DFT results

Formula	Space group	Theory	Result
HgInS	C2/m	r2SCAN+rVV10	band centre from the valence band top (filled shells, S 3p) -3.17 eV
Ca3InAs3	Pnma	r2SCAN+rVV10	band centre from the valence band top (filled shells, As 4p) -1.88 eV
CsCeAuS$_{3}$	P2$_{1}$/m	r2SCAN+rVV10	band centre from the valence band top (filled shells, Ce 4f) -1.05 eV; electrons per atom (filled shells, S 3p) 4.6; band centre from the valence band top (filled shells, S 3p) -2.15 eV
Rb$_{2}$LiAsI$_{6}$	I4	r2SCAN+rVV10	band centre from the valence band top (filled shells, I 5p) -1.35 eV
KIn$_{5}$Cl$_{6}$	C2/m	r2SCAN+rVV10	band centre from the valence band top (filled shells, Cl 3p) -3.43 eV
Cs2Li2PuTe4	C2/m	r2SCAN+rVV10	band centre from the valence band top (filled shells, Te 5s) -9.79 eV; electrons per atom (filled shells, Te 5p) 4.8; band centre from the valence band top (filled shells, Te 5p) -1.21 eV
RaGdCuS$_{3}$	Cmcm	r2SCAN	band centre from the valence band top (filled shells, S 3p) -2.69 eV
AgMg$_{2}$AlTe$_{4}$	I$\bar{4}$2m	r2SCAN+rVV10	band centre from the valence band top (filled shells, Te 5p) -2.04 eV
CsAgHfS$_{3}$	P2$_{1}$/m	r2SCAN+rVV10	band centre from the valence band top (filled shells, S 3p) -2.77 eV
RbTlSnSe$_{3}$	C2/m	r2SCAN+rVV10	band centre from the valence band top (filled shells, Sn 5s) -7.87 eV; electrons per atom (filled shells, Sn 5p) 2.1; electrons per atom (filled shells, Se 4p) 4.7; band centre from the valence band top (filled shells, Se 4p) -1.62 eV
Tl2ReBr6	Fm-3m	r2SCAN+rVV10	band centre from the valence band top (filled shells, Br 4p) -2.41 eV
Cs$_{3}$BiBr$_{6}$	P4$_{2}$/m	r2SCAN+rVV10	band centre from the valence band top (filled shells, Br 4p) -1.15 eV